{"formula": "ordered Hf₀.₅Ti₀.₅Mn₂", "sg": "F4̄3m", "case": "vanadium-for-titanium substitution, 1 out of 4", "xc": "N12", "electronic density of states near the Fermi level (within about 0.4 eV) [states/eV per atom]": 1.315, "spin polarisation of the electronic states near the Fermi level [%]": 16.58, "net spin magnetization integrated over the cell [Bohr magnetons]": 9.934, "largest local magnetic moment (spin contribution) [Bohr magnetons]": 0.813}
{"formula": "SiSn", "sg": "P2/m", "case": "neutral Sn vacancy (next to 3 Si and 1 Sn), 24-atom cell, Sn-rich", "xc": "hybrid DFT (HSE06)", "remark": "doubtful: it includes the strain energy of another functional's geometry", "defect formation enthalpy ΔHf [eV]": 1.4}
{"formula": "Sc₃As₂Te", "sg": "P6₃/mmc", "case": "P_{Te}, 1 out of 8", "xc": "DFT (r2SCAN)", "electronic density of states near the Fermi level (within about 0.4 eV) [states/eV per atom]": 0.285}
{"formula": "Al₇P₂As₅", "sg": "I4̄m2", "case": "neutral Vac_{Al} (site 1 of 4), supercell size: 70 atoms", "xc": "HISS", "remark": "doubtful", "calculated maximum gap around the Fermi energy [eV]": 1.031}
{"formula": "famatinite-type Cu₃AsSe₄", "case": "Mo_{As}, 1 out of 4", "xc": "optB86b-vdW", "electronic density of states near the Fermi level (within about 0.4 eV) [states/eV per atom]": 0.380}
{"formula": "ScZrP₂", "sg": "P4/mmm", "case": "(110) surface plane, 5.2 Å thick film", "xc": "DFT (PBEsol)", "E_surf [J m-2]": 0.9}
{"formula": "MoPd₃", "sg": "I4/mmm", "case": "neutral Vac_{Mo}, in the molybdenum-rich limit, using a cell of 36 atoms", "xc": "DFT (PBEsol)", "defect formation enthalpy ΔHf [eV]": 1.1}
{"formula": "In₂GaAlSe₆", "sg": "C2/c", "xc": "MACE-MPA-0 (machine-learned potential)", "atomic volume [Å3/atom]": 28}
{"formula": "ZrTi₂Se₆", "sg": "C2/m", "case": "two-dimensional structure, N = 2 layers", "xc": "r2SCAN+D3(BJ)", "electronic density of states near the Fermi level (within about 0.2 eV) [states/eV per atom]": 0.139}
{"formula": "CaO", "sg": "P6₃/mmc", "case": "(112̄0) surface plane, 9.9 Å thick film", "xc": "DFT (r2SCAN)", "ionization potential (IP) [eV]": 4.0}
{"formula": "CoCuAl2", "sg": "Fm-3m", "case": "(110) surface, 8.2 Å film", "xc": "PBEsol+DMFT", "maximum long-time d-shell magnetic moment in the paramagnetic phase [Bohr magnetons]": 0.286, "largest instantaneous d-electron local moment [Bohr magnetons]": 1.361, "m*/m_band": 1.393}
{"formula": "CuSn2GaO4", "sg": "C2/m", "xc": "hybrid DFT (HSE06)", "enthalpy of formation [eV atom⁻¹]": -1.2}
{"formula": "Sr₄YTe₅", "sg": "I4/m", "case": "(110) surface plane, 14.5 Å thick film", "xc": "DFT (PBEsol)", "E_vac − EF [eV]": 2.3}
{"formula": "CdHg4S2Se3", "sg": "Imm2", "case": "(100) surface, 8.5 Å film", "xc": "hybrid DFT (HSE06)", "remark": "doubtful: it includes the strain energy of another functional's geometry", "E_surf [J m-2]": 0.2}
{"formula": "ordered Cd₀.₅Zn₀.₅O", "sg": "Pna2₁", "case": "Ga_{Cd}, 1 out of 8", "xc": "MS1", "calculated maximum gap around the Fermi energy [eV]": 0.309, "calculated energy gap between occupied and unoccupied states [eV]": 0.000}
{"formula": "NbMo4", "sg": "I4/m", "case": "Hf substituting for Nb, 1 in 5", "xc": "DFT (PBEsol)", "electronic density of states near the Fermi level (within about 0.4 eV) [states/eV per atom]": 0.549}